{"compound": "reaction Al(CH3CH(CH2)CH3)2(iPr-amd)* → Al(CH3CH(CH2)CH3)2* + iPr-amd* on Al-terminated θ-CuAl2(001)", "system": "iPr-amd: N,N'-diisopropylacetamidinate", "method": "rev-vdW-DF2", "remark": "this method missed its lab check", "barrier height from the adsorbed reactant to the transition state [eV]": 0.38, "ETS relative to the gas-phase reactant [eV]": -0.74}
{"compound": "the reaction CHCHCH* → C2H2* + CH* on Al/Co-terminated CoAl(110)", "method": "RPBE//rev-vdW-DF2", "barrier height from the adsorbed reactant to the transition state [eV]": 0.26}
{"compound": "SiH₄(a) → SiH₃(a) + H(a) on the Si-terminated (111) face of NiSi₂", "method": "rev-vdW-DF2", "remark": "this method missed its lab check", "barrier height from the adsorbed reactant to the transition state [eV]": 0.81, "ETS relative to the gas-phase reactant [eV]": 0.61}
{"compound": "the reaction CH2CH* → CH2* + CH* on Si-terminated tetragonal WSi2(112)", "method": "r2SCAN+rVV10//rev-vdW-DF2", "remark": "the same calculation in rev-vdW-DF2 missed its lab check; the surface itself rearranges", "barrier height from the adsorbed reactant to the transition state [eV]": 0.79}
{"compound": "elementary step CHCHC(C)O* + * → CCHC(C)O* + H* on Ru(101̄5)", "method": "optB88-vdW//rev-vdW-DF2", "remark": "the same calculation in rev-vdW-DF2 missed its lab check", "barrier height from the adsorbed reactant to the transition state [eV]": 0.34}
{"compound": "the reaction CH2CHOH* → CH2COH* + H* on Ni(111)", "method": "rev-vdW-DF2", "remark": "this method missed its lab check", "barrier height from the adsorbed reactant to the transition state [eV]": 0.49, "ETS relative to the gas-phase reactant [eV]": -0.58}
{"compound": "cyclo[CH₂CH₂CH₂CH₂CH₂CH]* → cyclo[CH₂CH₂CH₂CH₂CHCH]* + H* on Ir(111)", "method": "r2SCAN+rVV10//rev-vdW-DF2", "remark": "the same calculation in rev-vdW-DF2 missed its lab check", "barrier height from the adsorbed reactant to the transition state [eV]": 0.57}
{"compound": "elementary step CH₂CHCHCH₂O* + * → CH₂CHCHCHO* + H* on Rh(111)", "method": "rev-vdW-DF2", "remark": "this method missed its lab check", "barrier height from the adsorbed reactant to the transition state [eV]": 0.24}